DFT results

Q: What does r²SCAN+rVV10 give for Gd3AlO [Pm-3m, cubic]?
A: The shear modulus is 53 GPa and the Young's modulus is 131 GPa.

Task: estimate the HSE06, as a correction to r²SCAN+rVV10 result for the Cs2Cd2S3 (001) surface [C2/m, monoclinic].
Answer: ionisation energy by HSE06 at the most stable face 3.58 eV and electron affinity by HSE06 1.03 eV

Task: estimate the r2SCAN result for the WCr2 (213) surface [I4/mmm, tetragonal].
Answer: work function 4.14 eV

Task: estimate the r²SCAN+U result for MgV4O10 [P-1, triclinic].
Answer: bulk modulus 74 GPa

Task: estimate the PBEsol result for the ZrN (10-11) surface [P6_3/mmc, hexagonal].
Answer: surface energy 2.29 J/m²

Task: estimate the r2SCAN result for the (10-17) surface of AgBi3 [R-3m].
Answer: adsorption energy of H by r2SCAN 0.35 eV, adsorption energy of OOH by r2SCAN 3.843 eV and adsorption energy of H less that of OOH by r2SCAN -3.49 eV

Task: estimate the r2SCAN result for the CdGa2SiN4 (102) surface [I-42m, tetragonal].
Answer: surface energy 1.91 J/m²

Q: What does r2SCAN give for WCd7Zn8Si16P32 [I-4]?
A: The density is 3.81 g/cm³, the energy above competing phases is 57 meV/atom and the cohesive energy is 3.58 eV/atom.